Calculations on a Ga atom (neighbours O at 1.85, 1.90, 1.95 and 2.02 Å; H at 1.68 Å; nearest metal In at 3.11 Å; 1.68 Å from the defect) at an O vacancy holding one H (charge +1; as H on metal; the missing O was bonded to 1 In and 3 Ga; nearest metals Ga at 1.8 Å, In at 2.0 Å, Ga at 2.5 Å, Ga at 2.7 Å and Ga at 3.0 Å) in amorphous ternary oxide containing indium and gallium in a mole ratio of 1 to 1 with HSE06 ΔSCF on r²SCAN geometries (remark: not checked against measurements; a learned potential made the glass; without the cell's charged background, about 0.2 eV higher per unit of positive charge) yield a ΔBE(Ga 2p) relative to the Ga mean in the defect-free film of 0.19 eV. Calculations on a freestanding 1.15-nm-thick (111)-oriented thin film of aluminum (Al) (Fm-3m) (5-atomic-layer slab, ordered F adsorption on the top side at a coverage of 7.3 × 10¹⁴ atoms/cm²) with PBEsol on rescaled r²SCAN geometries (remark: not checked against measurements) yield an energy of adsorption per fluorine atom from 1/2 F2, negative when bound, neglecting zero-point vibrations of -4.07 eV.